Calculated properties

| Compound | Symmetry | System | Functional | Result |
|---|---|---|---|---|
| Al<sub>2</sub>Fe<sub>3</sub>Ge | P6<sub>3</sub>/mmc | (10-10) surface, 4.2 Å slab | HSE06 | net moment 1.33 μB/atom |
| Ag3Cu | P4/nmm | - | PBEsol | lowest optical phonon at the zone centre (negative if imaginary) 50.40 cm⁻¹ |
| SnPd<sub>2</sub>Pt<sub>2</sub> | - | (100)-oriented film, ~9 Å slab cut parallel to the {100} planes of the tetragonal parent structure | HSE06 | density of states within about 0.2 eV of the Fermi level 0.466 states/eV per atom |
| Sc3Pt2Zn9 | C2/m | neutral Zn vacancy (8-fold site), 28-atom cell | PBEsol | density of states within about 0.4 eV of the Fermi level 0.544 states/eV per atom |